DFT results

| formula | space group | system | theory | remark | result |
|---|---|---|---|---|---|
| trigonal GaFeCsF6 | P312, #149 | neutral missing fluorine atom, 27-atom cell | r2SCAN+rVV10 | - | net spin moment of the cell 13 μB; largest spin moment on one atom 3.761 μB |
| trigonal Cu3Ag2Co | P-3m1, #164 | (10-10) face, 4.6 Å film | PBEsol | - | theoretical band gap 0.0 eV |
| orthorhombic CoHfP | Pnma, #62 | neutral antisite hafnium on the cobalt sublattice, 24-atom cell | r2SCAN | - | mean outward shift of the defect site's first shell of neighbours 0.074 Å; largest shift of a host atom 0.195 Å |
| orthorhombic In3ZrHf2 | Cmmm, #65 | - | PBEsol | - | lowest optical phonon at the zone centre (negative if imaginary) 105.3 cm⁻¹ |
| Sc3Ru2Au | P4/mmm | (101) surface, 12.3 Å film | r2SCAN+SOC | - | work function 3.3 eV |
| tetragonal Sc4Ge2O | I4/mmm, #139 | (100) face, 10.3 Å film | r2SCAN | - | density of states within about 0.2 eV of the Fermi level 0.904 states/eV per atom |
| CaC2-type YC2 | - | substitutional oxygen impurity at the carbon site, 1 in 16 | LDA | doubtful: it includes the strain energy of another functional's geometry | substitution energy -3.0 eV |
| TiTa6W5 | Immm | - | PBEsol | - | energy of formation -0.1 eV per atom |